trigonal InB₂N₂P in No. 156; HSE06+D3(BJ) (remark: doubtful: it relaxed to a cell whose proportions differ from the given one's by over 8%); bulk modulus B 86 GPa